DFT results

According to HSE06, α-soda ash (-1% biaxial strain in the (0001) plane) has a lattice strain perpendicular to the (0001) planes of 1.054 %.

At the r2SCAN level, TiWCSi [R3m] (+1.2% biaxial strain in the (0001) plane) shows a lattice strain perpendicular to the (0001) planes of -1.320 %.

According to r2SCAN, Ca2Ni6SnC [R-3m] (-2.4% biaxial strain in the (0001) plane) has a lattice strain perpendicular to the (0001) planes of 2.357 %.

At the HSE06+D3 level, ZrSnPtS$_{6}$ [P3m1] (+0.5% biaxial strain in the (0001) plane) shows a lattice strain perpendicular to the (0001) planes of -0.378 %.

According to r2SCAN, Hf$_{5}$Ge$_{3}$ [P6$_{3}$/mcm] (-1.5% biaxial strain in the (0001) plane) has a lattice strain perpendicular to the (0001) planes of 0.691 %.

At the r2SCAN level, V$_{4}$TiC$_{5}$ [R$\bar{3}$m] (-2% biaxial strain in the (0001) plane) shows a lattice strain perpendicular to the (0001) planes of 1.132 %.

According to HSE06, Mg8SSe7 [P3m1] (-4.5% biaxial strain in the (0001) plane) has a lattice strain perpendicular to the (0001) planes of 3.980 %.

According to HSE06, ordered RhSbSe$_{0.25}$S$_{0.75}$ [R3] (+3% biaxial strain in the (0001) plane) has a lattice strain perpendicular to the (0001) planes of -2.206 %.

According to r2SCAN+D3(BJ), Cu$_{2}$MoCl$_{6}$ [R$\bar{3}$] (-1.5% biaxial strain in the (0001) plane) has a lattice strain perpendicular to the (0001) planes of 0.808 %.

At the r2SCAN level, lithium thioantimonate(III) [R$\bar{3}$] (-2% biaxial strain in the (0001) plane) shows a lattice strain perpendicular to the (0001) planes of 1.624 %.

At the r2SCAN level, LaY$_{2}$B$_{6}$ [R$\bar{3}$m] (+2% biaxial strain in the (0001) plane) shows a lattice strain perpendicular to the (0001) planes of -1.429 %.

According to r2SCAN+rVV10, GeSiC [P$\bar{3}$m1] (-3.6% biaxial strain in the (0001) plane) has a lattice strain perpendicular to the (0001) planes of 0.568 %.

According to r2SCAN, KAgCl$_{3}$ [R$\bar{3}$c] (-0.8% biaxial strain in the (0001) plane) has a lattice strain perpendicular to the (0001) planes of 1.039 %.

According to r2SCAN+D3(BJ), VMoS$_{2}$Se$_{2}$ [R3m] (-1.6% biaxial strain in the (0001) plane) has a lattice strain perpendicular to the (0001) planes of 0.820 %.

According to HSE06, Sr$_{2}$CuO$_{2}$I [R$\bar{3}$m] (-2.4% biaxial strain in the (0001) plane) has a lattice strain perpendicular to the (0001) planes of 1.675 %.

At the HSE06+D3 level, InGa$_{2}$TeSe$_{2}$ [P3m1] (-2% biaxial strain in the (0001) plane) shows a lattice strain perpendicular to the (0001) planes of 1.349 %.